crystal	case	functional	remark	result
double-layer α-In2Se3 with an AbBcA lower layer (4-fold side down) and a BaCcB upper layer (4-fold side up)	at +1% biaxial strain, sites lettered from the bottom, anions in capitals	HSE06 on r²SCAN+rVV10 geometries	not checked against measurements	calculated band gap 1.31 eV
Ti-substituted ZrO2 (monoclinic, P21/c) with a Ti cation fraction of 12.5%	stress-free, one quasi-random Zr28Ti4O64 cell	DFT (PBEsol)	not checked against measurements	calculated band gap (counting any defect levels) 2.97 eV
w-GaN:Y with Y at 16.7% of cation sites	(0001) film at -3% biaxial strain, one quasi-random Ga40Y8N48 cell	HSE06 on r²SCAN+rVV10 geometries	this method missed its lab check	calculated band gap (counting any defect levels) 3.28 eV
Ce-substituted Hf0.5Zr0.5O2 (monoclinic, P21/c) with a Ce cation fraction of 12.5%	stress-free, one quasi-random Hf14Zr14Ce4O64 cell	r2SCAN meta-GGA	not checked against measurements	calculated band gap (counting any defect levels) 2.35 eV
indium and tantalum co-doped Hf0.5Zr0.5O2, monoclinic P21/c polymorph, 6.25% and 6.25% of cation sites respectively	stress-free, one quasi-random Hf14Zr14In2Ta2O64 cell	HSE06 hybrid DFT	not checked against measurements	calculated band gap (counting any defect levels) 5.16 eV
tetragonal (P42/nmc) HfO2	stress-free	r2SCAN meta-GGA	-	calculated band gap 5.26 eV
tetragonal (P42/nmc) ZrO2 with Al on 3.12% of the cation sites, Ga on 3.12% of the cation sites and compensating vacancies on 1.56% of the O sites	stress-free, one quasi-random Zr30AlGaO63 cell	HSE06 hybrid DFT	not checked against measurements	calculated band gap (counting any defect levels) 5.54 eV
monoclinic (P21/c) Hf0.5Zr0.5O2 with Nb on 6.25% of the cation sites and N on 3.12% of the anion sites	stress-free, one quasi-random Hf15Zr15Nb2O62N2 cell	HSE06 hybrid DFT	not checked against measurements	calculated band gap (counting any defect levels) 4.58 eV
yttrium and niobium co-doped HfO2, monoclinic P21/c polymorph, 12.5% and 12.5% of cation sites respectively	stress-free, one quasi-random Hf24Y4Nb4O64 cell	HSE06 hybrid DFT	not checked against measurements	calculated band gap (counting any defect levels) 4.43 eV
w-GaN:Gd with Gd at 16.7% of cation sites	(0001) film at -1% biaxial strain, one quasi-random Ga40Gd8N48 cell	r2SCAN meta-GGA	the same calculation in HSE06 missed its lab check; 4f levels left out	calculated band gap (counting any defect levels) 2.24 eV
cubic titanium(IV) bromide	-	optB88-vdW//rev-vdW-DF2	on a k-mesh that can miss the band edges	calculated band gap 2.62 eV
tetragonal (P42/nmc) phase of Hf0.5Zr0.5O2 doped with Al on 6.25% of cation sites, with 1.56% of the O sites vacant for charge compensation	clamped to the polar phase's (111) plane at +3% biaxial strain, in its own lowest orientation, one quasi-random Hf15Zr15Al2O63 cell	HSE06 on r²SCAN+rVV10 geometries	not checked against measurements; the tetragonal cell is distorted, and is tetragonal only on average	calculated band gap (counting any defect levels) 5.72 eV
antipolar orthorhombic (Pbca) HfO2 with Ca on 3.12% of the cation sites and compensating vacancies on 1.56% of the O sites	clamped to the polar phase's (001) plane at -2% biaxial strain, in its own lowest orientation, one quasi-random Hf31CaO63 cell	HSE06 on r²SCAN+rVV10 geometries	not checked against measurements	calculated band gap (counting any defect levels) 5.51 eV
180° (10-10) domain wall in the R3c phase of LiNbO3	the X wall, at -1% biaxial strain across the polar axis	r²SCAN+rVV10	not checked against measurements	calculated band gap (of a single domain, on the supercell's k-mesh) 4.02 eV; calculated band gap (with the walls, on the supercell's k-mesh) 3.20 eV; valence band edge relative to a single domain's 0.20 eV; conduction band edge relative to a single domain's -0.63 eV
anatase TiO2 with 1 Al for Ti and 1 Sb for Ti in 8 formula units	lowest arrangement found, stress-free, space group P-42m	DFT (PBEsol)	not checked against measurements	calculated band gap 2.15 eV
H-doped perovskite SrTiO3 (2 interstitial H, 1 Sr-site vacancy in 4 formula units)	lowest arrangement found, stress-free, space group Cm	DD-PBE0 on r²SCAN+rVV10 geometries	not checked against measurements	calculated band gap 3.84 eV